Calculated properties

crystal & symmetry & system & method & surface energy [J m-2] \\
\hline
Rh3BSb & P63/m & (0001)-oriented surface & r²SCAN & 1.4 \\